First-principles data

- Si<sub>0.5</sub>Ge<sub>0.5</sub>(100)-(2×1) slab whose dimer atoms each carry one H, reaction Si-H* + SiH2(NEt2)2 → Si-SiH2(NEt2)* + HNEt2 (ligand exchange on a hydrogen-ended surface), 1.22 nm² cell: RPBE//r2SCAN+rVV10 (remark: not checked against measurements; one random arrangement of the alloy) adsorption energy prior to reaction, negative for binding 0.49 eV, energy change on going from the separated reactants to the separated products 0.27 eV
- amorphous InGaZnO<sub>4</sub> network, reaction Zn-O + H2 → Zn-H + H-O of one molecule with one Zn-O bond, at one 1.97 Å bond picked for a low transition state, with the attacked Zn bonded to 4 O, and the leaving O to 2 Zn and 2 In at angles of 84°, 113° and 166° to the bond: PBE0-D3(BJ) on r2SCAN+rVV10 geometries (remark: not checked against measurements; a learned potential made the glass; the search is unsure in glasses with a metal) ΔE(free molecule + empty glass → pre-reaction complex) 0.13 eV
- Si-C hydrolysis step in acidic wet etching of low-k OSG (modeled by the Si(OH)<sub>3</sub>-CH<sub>3</sub> cluster) with aqueous H<sub>3</sub>O⁺, no further explicit waters, etchant at 1 mol/L, direct path with no adduct: ωB97M-V/C-PCM//B3LYP-D4 (remark: this method missed its lab check; the change with temperature is unreliable; a structure keeps a stray imaginary mode; with so few waters the barrier may be far off) log10(k<sub>Eyring</sub>/s⁻¹) per bond at 80 °C with 1 mol/L etchant -6.0, log10(k<sub>Eyring</sub>/s⁻¹) per bond at 160 °C with 1 mol/L etchant -2.5
- zinc-blende GaAs (F-43m), Se on As's site next to Zn on Ga's site, charge 0: r²SCAN ⟨q<sub>Bader</sub>⟩ over 3 As atoms at 3.1 Å from the defect centre -0.68 e, ⟨q<sub>Bader</sub>⟩ over 3 Ga atoms at 3.2 Å from the defect centre 0.72 e, ⟨q<sub>Bader</sub>⟩ over 2 Ga atoms at 4.2 Å from the defect centre 0.67 e, ⟨q<sub>Bader</sub>⟩ over 3 Ga atoms at 5.0 Å from the defect centre 0.67 e, ⟨q<sub>Bader</sub>⟩ over 3 As atoms at 5.1 Å from the defect centre -0.66 e
- inward hopping of F at the Mo (111) facet, 1.9 F atoms/nm², from its most stable site on the surface to that up to 2.15 Å deep: BEEF-vdW on rescaled rev-vdW-DF2 geometries (remark: not checked against measurements) overall energy barrier without zero-point correction 5.82 eV
- amorphous oxide of In and Zn in the atomic ratio 2:1, O atom (neighbours Zn at 1.96 Å (which has 5 O), In at 2.12 Å (6 O), In at 2.17 Å (6 O), In at 2.42 Å (6 O)), defect-free, quenched sample 8, 1 eV broadening, energy scale calibrated to ZnO's measured peak: r2SCAN with a full core hole (remark: such values missed their lab check; a learned potential made the glass) O K-edge absorption onset at a cross section of 0.25 Mb 531.39 eV, centre of gravity of the oxygen K-edge X-ray absorption spectrum over 528–548 eV 538.47 eV, X-ray absorption peak energy E<sub>p</sub> (O K edge, 1st of 4 peaks) 533.2 eV, E<sub>peak</sub> (O K-edge XAS, 2nd of 4 peaks) 535.8 eV, O K-edge XAS peak energy E<sub>peak</sub> (3rd of 4) 539.9 eV, E<sub>peak</sub> (O K-edge XAS, peak 4 of 4) 544.4 eV
- interstitial N<sub>2</sub> molecule in a-InGaO with In:Ga = 2:1, mean over sites beside voids: HSE06 (relaxed in HSE06) (remark: a learned potential made the glass; not checked against measurements; a lower hop is often missed; one hop doesn't show how mobile it is) minimum activation energy for a single N<sub>2</sub> diffusion jump in the 0 charge state 2.17 eV
- wurtzite zinc oxide, phosphorus-for-oxygen substitution, net spin 1 μB at charge +4 and 0 μB at charge +3: HISS (remark: it has rearranged away from the named sites; one charge is never the lowest (negative U); the same atoms are lower as another defect; an unsure charge correction; one vibration describes it poorly; from an extrapolated curve; such barriers missed their lab check, and real ones can be far lower) classical electron-capture energy barrier from the crossing of the configuration-coordinate curves, initial charge +4 0.36 eV
- W(CO)6 adsorbed on aminated monoclinic HfO2(001), with 3.8 bridging NH2 and 3.8 bridging OH per nm², coverage 0.95 per nm², intact: ωB97M-V//r2SCAN+rVV10 (remark: not checked against measurements; the surface is metastable, as it has a lower form; at best metastable, as a reacted form is lower in r2SCAN+rVV10) adsorbate binding energy E<sub>b</sub> (more negative = stronger binding) -0.72 eV
- wurtzite GaN with Nd on 33.3% of the cation sites, stress-free, one quasi-random Ga32Nd16N48 cell: r2SCAN+rVV10 (remark: not checked against measurements) k<sub>t</sub>^2 4.4 %
- dissociation of Mo(NH<sub>2</sub>)(HI)I<sub>3</sub>* into Mo(NH<sub>2</sub>)I<sub>3</sub>* and HI* on Mo/N-terminated β-Mo<sub>2</sub>N(001): RPBE//rev-vdW-DF2 (remark: the program warned about an electronic state; only an estimate, as no saddle converged) energy barrier for the surface reaction from the adsorbed initial state 0.06 eV
- vacant O site near the boundary between non-crystalline La<sub>2</sub>O<sub>3</sub> and non-crystalline SiO<sub>2</sub>, 1.8 Å into the amorphous La2O3 from interface 1, at a site bonded to 4 La: HSE06 (remark: one site in one model; shallow levels aren't counted; the defect moves or rebonds away from this site; a lower structure may be missing) stable charge state at the VBM of amorphous La<sub>2</sub>O<sub>3</sub> 2 e, defect charge state with the Fermi level at the conduction band edge of amorphous La<sub>2</sub>O<sub>3</sub> 0.00 e
- MgF<sub>2</sub> surface with (110) orientation, reaction Mg(SCH3)* + F* + CH3SH(g) → Mg(SCH3)2* + HF(g) at a top Mg atom (originally bonded to 5 F), 1.58 nm² cell: ωB97M-V//r2SCAN+rVV10 (remark: not checked against measurements; a state may be metastable) ΔE<sub>uptake</sub> of the ligand 1.44 eV
- amorphous La2Si2O7, one N2 molecule, at one cell's lowest site, centred 2.37 Å from the nearest atom of the undisturbed glass, closest contact N to O 2.40 Å: rev-vdW-DF2 on r2SCAN+rVV10 geometries (remark: not checked against measurements; a learned potential made the glass) solution energy (relative to the free gas, negative if bound) 0.66 eV
- cubic yttrium oxide, aluminum–nitrogen complex (Al<sub>Y</sub>–N<sub>O</sub>), charge 0, spin 1/2, on the Y site with 6 O at a mean 2.28 Å, about C1 symmetry, nucleus: Y with 5 O at 2.23 to 2.34 Å and 1 N at 2.46 Å, 2.46 Å from the atom with the most spin: r2SCAN on HSE06 geometries (remark: the isotropic part lacks core polarization) isotropic hyperfine constant a of yttrium-89 7.26 MHz, ⁸⁹Y dipolar hyperfine coupling constant T (A∥ = A<sub>iso</sub> + 2T) -0.26 MHz
- the second transition state in the aqueous oxidation of the Ge-Si bond of GeH2(OH)-SiH3 (a cluster model of SiGe) by H2O2 with F⁻, 3 further explicit waters, etchant at 1 mol/L, its parts already together, multistep oxidation; at this point: Ge-O forms, Ge-Si breaks and O-O breaks: ωB97M-V/SMD//B3LYP-D4 Wiberg bond index (WBI) for the Ge-Si bond to the departing group 0.56, intrinsic atomic orbital (IAO) charge on the Ge center 0.46 e, q<sub>IAO</sub>(leaving Si) 0.77 e, Wiberg bond index (WBI) for the incipient Ge–O bond 0.14